With GFN1-xTB (tight binding), we obtain for B2AsN (Cm, #8) an energy of mixing ΔE_mix (reference states: BAs and BN, both in space group P63mc) of 426.9 meV atom⁻¹.